{"compound": "a free-standing (110) film of 6 cation layers cut from monoclinic (P21/c) Hf0.5Zr0.5O2", "system": "Hf and Zr in alternate planes, bare", "method": "HSE06 on r2SCAN+rVV10 geometries", "remark": "not checked against measurements; the k-mesh can miss a band edge", "χ (bulk CBM, two-surface average) [eV]": 1.37}
{"compound": "low-density amorphous InGaZnO4 (4.75 g/cm³)", "system": "In atom (bonded to 5 O; 3.22 Å from the defect) at interstitial H (charge +1; as a hydroxyl; nearest metals In at 2.7 Å, In at 2.8 Å, Zn at 2.9 Å, In at 3.2 Å and In at 3.6 Å)", "method": "r2SCAN", "remark": "such values missed their lab check, which had only other elements; a learned potential made the glass; includes a lasting rearrangement of the glass", "¹¹⁵In C_Q [MHz]": 343, "quadrupolar asymmetry parameter ηQ": 0.15}